Calculated properties

GW (G0W0@r2SCAN) gives a (100)-oriented film of Mg3Hf2TiN6 (film thickness ~13 Å, plane indexed on the ordered lattice, Zn replacing the outermost Mg atoms) a theoretical band gap Eg of 2.18 eV. PBEsol gives antimony incorporated on the titanium sublattice (Sb_Ti) in C54 titanium disilicide (substituted fraction x = 1/12) a substitution energy E_sub of 5.19 eV. r²SCAN gives a (100)-oriented surface of tetragonal BaPdAlSi2 (No. 119) (6.4 Å thick) a WF of 3.64 eV. PBEsol gives neutral antisite arsenic on the platinum sublattice (As_Pt) in hexagonal YPtAs (No. 194) (36 atoms per supercell) a DOS within ~0.4 eV of EF of 0.341 states/eV per atom.